{"compound": "Li6 Mg2 Se6 Sn1", "space_group": "#148", "system": "carriers: holes", "method": "hybrid DFT (HSE06)", "HSE06 hole effective mass along the lightest direction [m0]": 0.94, "mh* in the heaviest direction (HSE06) [m0]": 1.75, "assured DOS mass md* for holes from HSE06 [m0]": 4.09, "hole Fermi surface complexity factor (HSE06)": 7.1, "assured Nv*K* for holes (HSE06)": 7.1, "smallest HSE06 direct gap between the top two valence bands near the band edge [eV]": 0.71}
{"compound": "Al1 C1 O1 Sc1", "space_group": "#156", "system": "carriers: holes", "method": "hybrid DFT (HSE06)", "HSE06 hole effective mass along the lightest direction [m0]": 0.57, "mh* in the heaviest direction (HSE06) [m0]": 3.87, "assured DOS mass md* for holes from HSE06 [m0]": 1.57, "hole Fermi surface complexity factor (HSE06)": 2.7, "assured Nv*K* for holes (HSE06)": 2.7, "smallest HSE06 direct gap between the top two valence bands near the band edge [eV]": 0.01}
{"compound": "GeSiAs2", "space_group": "Cm", "system": "carriers: holes", "method": "hybrid DFT (HSE06)", "HSE06 hole effective mass along the lightest direction [m0]": 0.22, "mh* in the heaviest direction (HSE06) [m0]": 12.19, "assured DOS mass md* for holes from HSE06 [m0]": 1.47, "hole Fermi surface complexity factor (HSE06)": 6.1, "assured Nv*K* for holes (HSE06)": 5.4, "smallest HSE06 direct gap between the top two valence bands near the band edge [eV]": 0.37}
{"compound": "Ge2 I6 Pb1", "space_group": "#148", "system": "carriers: holes", "method": "hybrid DFT (HSE06)", "HSE06 hole effective mass along the lightest direction [m0]": 0.98, "mh* in the heaviest direction (HSE06) [m0]": 1.34, "assured DOS mass md* for holes from HSE06 [m0]": 1.48, "hole Fermi surface complexity factor (HSE06)": 1.4, "assured Nv*K* for holes (HSE06)": 1.4, "smallest HSE06 direct gap between the top two valence bands near the band edge [eV]": 0.38}
{"compound": "B1 C8 P1 Si8", "space_group": "#156", "method": "hybrid DFT (HSE06)", "HSE06 hole effective mass along the lightest direction [m0]": 0.46, "assured DOS mass md* for holes from HSE06 [m0]": 1.04}
{"compound": "Ge5 S18", "space_group": "#3", "system": "carriers: holes", "method": "hybrid DFT (HSE06)", "HSE06 hole effective mass along the lightest direction [m0]": 0.70, "assured DOS mass md* for holes from HSE06 [m0]": 2.69, "hole Fermi surface complexity factor (HSE06)": 9.0, "assured Nv*K* for holes (HSE06)": 4.1, "smallest HSE06 direct gap between the top two valence bands near the band edge [eV]": 0.11}
{"compound": "Ge1 Te1", "space_group": "#198", "system": "carriers: holes", "method": "hybrid DFT (HSE06)", "HSE06 hole effective mass along the lightest direction [m0]": 0.17, "mh* in the heaviest direction (HSE06) [m0]": 0.17, "assured DOS mass md* for holes from HSE06 [m0]": 0.75, "hole Fermi surface complexity factor (HSE06)": 28.2, "assured Nv*K* for holes (HSE06)": 4.6, "smallest HSE06 direct gap between the top two valence bands near the band edge [eV]": 0.01}
{"compound": "TlF", "space_group": "P4/nmm", "system": "carriers: holes", "method": "hybrid DFT (HSE06)", "HSE06 hole effective mass along the lightest direction [m0]": 1.59, "mh* in the heaviest direction (HSE06) [m0]": 1.84, "hole density-of-states effective mass (HSE06) [m0]": 5.78, "assured DOS mass md* for holes from HSE06 [m0]": 5.78, "hole Fermi surface complexity factor (HSE06)": 6.0, "assured Nv*K* for holes (HSE06)": 6.0}